[HSE] GaAs (gallium(III) arsenide), complex of substitutional silicon on the gallium site and a hydrogen interstitial defect, charge +1, spin 1/2, about C3v symmetry, nucleus: Ga with 4 As at 2.44 to 2.46 Å, 6.8 Å from the atom with the most spin, mean of 3 alike (remark: this charge is never the stable one): integrated spin magnetization in the atom's Voronoi volume = 0.008 electrons, s-projected spin magnetization within the atom's PAW sphere = 0.002 electrons, site-projected net spin of p character (PAW sphere) = 0.003 electrons, integrated d spin density inside the atomic PAW sphere = 0.001 electrons
[HSE] AlN (aluminum nitride), complex of substitutional oxygen on the nitrogen site and substitutional silicon on the aluminum site, charge -1, spin 1/2, about Cs symmetry, nucleus: N with 4 Al at 1.88 to 1.90 Å, 3.62 Å from the atom with the most spin, mean of 2 alike: site-projected net spin of p character (PAW sphere) = 0.015 electrons
[DD-PBE0 on HSE06 geometries] GaN (gallium(III) nitride), complex of substitutional fluorine on the nitrogen site and substitutional lithium on the gallium site, charge +1, spin 1/2, about Cs symmetry, nucleus: Li with 3 N at 1.92 to 2.37 Å and 1 F at 2.07 Å, part of the defect, 2.37 Å from the atom with the most spin: isotropic HFCC of ⁷Li = -7.79 MHz, lithium-7 axial hyperfine parameter (A∥ − a_iso)/2 = 2.67 MHz, quadrupole coupling constant χ(⁷Li) = 0.40 MHz, integrated spin magnetization in the atom's Voronoi volume = 0.024 electrons
[r²SCAN on HSE06 geometries] monoclinic zirconium oxide [P2₁/c, no. 14], substitutional chromium on the zirconium site, charge 0, spin 1, about C1 symmetry, nucleus: O with 3 Zr at 2.06 to 2.15 Å, 2.8 Å from the atom with the most spin (remark: in a test radical the isotropic part was over 25% off the all-electron value): ¹⁷O A_iso = -2.85 MHz, A_dip(¹⁷O) (A∥ = A_iso + 2A_dip) = -1.14 MHz
[rev-vdW-DF2//r²SCAN+rVV10] Au(111) surface carrying 1.1 adsorbed chlorine atoms per nm², with no termination before adsorption, removal of one surface atom as AuCl(g), 0.87 nm² cell (remark: not checked against measurements; an upper bound): lowest removal energy found among the sites, with any ligands supplied by the surface = 3.48 eV
[DD-PBE0 on HSE06 geometries] beta-Ga2O3 [C2/m], Mo on Ga's site, charge +1, spin 1, on the Ga site with 6 O at a mean 2.00 Å, about C1 symmetry: net unpaired spin on all gallium atoms combined = 0.05 electrons, net unpaired spin on all molybdenum atoms combined = 1.63 electrons, net unpaired spin on all oxygen atoms combined = 0.32 electrons
[r²SCAN+rVV10] platinum (111) with 1/4 ML of oxygen adsorbed in fcc hollows (2×2), reaction Pt(MeCp)Me3 → C9H15Pt* + H* (dissociative adsorption), 1.07 nm² cell (remark: its electronic state is in doubt): net charge of the reacting Pt atom from Bader analysis of the transition state = 0.00 e, net charge of the reacting C atom from Bader analysis of the transition state = -0.07 e, net charge of the reacting H atom from Bader analysis of the transition state = 0.07 e
[RPBE ΔSCF on r²SCAN+rVV10 geometries] bare NiAl(110), N atom (in a molecule with no bond to the surface; bonded to 2 C and Ta; N-C 1.44 to 1.45 Å, N-Ta 2.04 Å; one of 4 alike) of intact adsorbed Ta(NMe2)5, coverage 1.08 per nm² (remark: not checked against measurements; the hole is probably overscreened in this small cell): core-level N 1s binding-energy shift (relative to N bonded to 2 C and Ta in gaseous Ta(NMe2)5, a mean over 4 such atoms, after adding the adsorbate-free surface's work function) = -0.47 eV
[rev-vdW-DF2] the reaction N2H4* → NH2NH* + H* on Rh(111) precovered with 1.3 hfac per nm², 1.57 nm² cell, hfac: hexafluoroacetylacetonate (remark: not checked against measurements): ΔE_rxn (species adsorbed separately) = -0.12 eV
[HSE] 4H-silicon carbide [P6₃mc, no. 186], complex of substitutional fluorine on the carbon site and substitutional germanium on the silicon site, in its lowest form at each charge (remark: not checked against measurements): formation energy change ΔE_form of the defect in charge state 0 for a -1.5% hydrostatic change in cell volume = 182 meV, formation energy change ΔE_form of the defect in charge state 0 for a +1.5% hydrostatic change in cell volume = -185 meV, formation energy at -2% (001) biaxial strain relative to the unstrained crystal, q = 0 = 98 meV, formation energy at +2% (001) biaxial strain relative to the unstrained crystal, q = 0 = -258 meV, strain-induced shift in formation energy for the lowest-energy defect orientation, uniaxial stress along [100], -1% strain, q = 0 = -93 meV, strain-induced shift in formation energy for the lowest-energy defect orientation, uniaxial stress along [100], +1% strain, q = 0 = -106 meV
[HSE06 on r²SCAN geometries] a-InGaZnO (In:Ga:Zn = 5:1:6), metal with a share of the trapped electrons at an O vacancy (charge 0) (remark: such values missed their lab check; a learned potential made the glass; some sites may ionize in a larger cell; some sites include a lasting rearrangement of the glass): average magnitude of C_Q(⁶⁷Zn) over 9 such Zn sites = 15.8 MHz, lowest absolute value of C_Q(⁶⁷Zn) across 9 Zn-occupied sites = 6.5 MHz, greatest magnitude of C_Q = e²qQ/h for ⁶⁷Zn among 9 sites where the species is Zn = 20.6 MHz, 1σ variation over 9 Zn sites in the unsigned ⁶⁷Zn NMR quadrupolar coupling C_Q = 5.3 MHz, magnitude of the ⁷¹Ga quadrupole coupling constant C_Q, averaged over 7 sites where the metal is Ga = 14.8 MHz, ⁷¹Ga nuclear quadrupole coupling constant C_Q (smallest absolute value, 7 sites with Ga in that position) = 10.4 MHz
[ωB97M-V with measured sublimation enthalpies] reaction Co(iPr-amd)2(g) + CH3OH(g) → Co(s) + 2 HiPr-amd(g) + HCHO(g), HiPr-amd: N,N'-diisopropylacetamidine, iPr-amd: N,N'-diisopropylacetamidinate (remark: this method missed its lab check): reaction enthalpy ΔH at T = 298 K = -0.25 eV
[HSE06 on r²SCAN geometries] a-InGaZnO (In:Ga:Zn = 3:1:2), In atom (bonded to 5 O; 3.92 Å from the defect) at an O vacancy holding two H (charge +2; as one H on metal and a hydroxyl; the missing O was bonded to 4 In; nearest metals In at 2.1 Å, In at 2.3 Å, In at 2.3 Å, In at 2.6 Å and Ga at 3.5 Å) (remark: such values missed their lab check, which had only other elements; a learned potential made the glass): ¹¹⁵In quadrupole coupling C_Q (eQV_zz/h) = -201 MHz
[rev-vdW-DF2 on r²SCAN+rVV10 geometries] amorphous SiO2 with one OH group to six Si (modelled as Si36O75H6), reaction Si-OH + H2S → Si-SH + H2O of one molecule with one Si-OH bond, at one 1.61 Å bond picked as typical, with the attacked Si bonded to 4 O, and the leaving O to 1 H and 1 Si at an angle of 117° to the bond (remark: barely checked against measurements; the glass is a bond-switching model; probably about 0.2 eV too low, to judge by coupled cluster on molecules; the highest of 2 saddles; a higher saddle may lie on the way): transition state energy E_TS (referenced to the free gas and pristine glass) = 1.34 eV, energy barrier relative to the most stable pre-reaction complex at the bond = 1.50 eV
[r²SCAN+rVV10] amorphous InGaZnO₄ with a surface OH density of 6.9 nm⁻², gain peak (mostly the scissor of CH2 bonded to C and O) in the infrared difference spectrum (after less before, reacting groups only, field normal to the surface, 20 cm-1 line width) of the step O-H* + Si(OEt)4 → O-Si(OEt)3* + EtOH, 1.2 nm² cell (remark: not checked against measurements; one small patch, and a learned potential made the glass; the product may have lower forms): IR band strength gained per cell, quoted for a single line with the same peak height = 2.8 km/mol
[ωB97X-D3(BJ)] reactant complex of the gas-phase protolysis Ru(acac)2(CO)2 + HCOOH → Ru(HCOO)(acac)(CO)2 + Hacac, singlet; Hacac: acetylacetone (enol), acac: acetylacetonate: Ru–O distance (bond broken in the reaction) = 2.05 angstrom, Ru–O Mayer BO (bond cleaved in the reaction) = 0.86, H–O distance (bond broken in the reaction) = 1.00 angstrom, H–O Mayer BO (bond cleaved in the reaction) = 0.89, distance between the Ru and O atoms that become bonded in the reaction = 4.06 angstrom, Mayer bond order of the Ru–O bond formed in the reaction = 0.00